At the r²SCAN level, cation–anion codoped Pca2₁ HfO$_2$ (Gd on 3.12% of cation sites, F on 1.56% of anion sites) (σ = 0, Hf$_{31}$GdO$_{63}$F SQS (one configuration), monodomain, direction 1 = longest axis, direction 3 = +P defined from the fluorite structure) (remark: not checked against measurements) shows an elastic modulus C11 of 378 GPa, an elastic modulus C22 of 410 GPa, an elastic modulus C33 of 402 GPa, an elastic modulus C23 of 133 GPa, an elastic modulus C13 of 110 GPa and an elastic modulus C12 of 146 GPa.